r2SCAN run on GeSb2SeTe3 (R3m, rhombohedral) (remark: doubtful: the gap is so narrow that the bands may be crossed or inverted) finished: theoretical band gap = 0.06 eV
BLYP run on CoPd (C2/m), (001) surface, 17.5 Å film finished: theoretical band gap = 0.00 eV; vs measured: bulk Pd0.5Co0.5 (alloy): band gap 0 eV (metallic, no gap)
SCAN run on InAl2As3 (P3m1, trigonal) finished: theoretical band gap = 1.01 eV
HSE06@PBE run on MgZnW2O8 (P2, monoclinic) finished: theoretical band gap = 4.96 eV